{"compound": "AlCdCrS4", "space_group": "Imma", "method": "r2SCAN+rVV10", "shear modulus (Hill average) [GPa]": 35.58, "Young's modulus (Hill average) [GPa]": 94.49, "largest spin moment on one atom [μB]": 2.771, "energy of mixing from CdCr2S4 and CdAl2S4 in the Fd-3m structure [meV/atom]": -2.560, "Poisson's ratio (Hill average)": 0.328, "longitudinal speed of sound in a polycrystal [km/s]": 5.941}